Simulation summary

formula; space group; case; functional; remark; electron band mass [m_e]
monoclinic C₆H₅N₃OSe; P2₁; at a pressure of 6 GPa; r2SCAN+D3(BJ); -; 3.49
Sr3Ge2O7; I4/mmm; -1.5% uniaxial strain along [110]; DFT-r2SCAN; -; 0.37
monoclinic C₂H₈CdN₂O₄Te₂; P2₁/c; at a pressure of 8 GPa; rVV10; -; 1.05
rhombohedral AlInS₃; R3m; -; DFT (LDA); -; 0.19
orthorhombic ordered In₀.₄Ga₀.₆P; Imm2; -; DFT-r2SCAN; -; 0.11
triclinic C₈H₇ClO₂Ru; P-1; under biaxial strain of +1% in the (001) plane; rVV10; doubtful: the cell isn't fully relaxed; 2.94
trigonal Cd₄Hg₂S₅Se; P3m1; -; mBJ; -; 0.18
tetragonal In₂YAl₂N₅; I-4m2; -; r2SCAN+rVV10; -; 0.19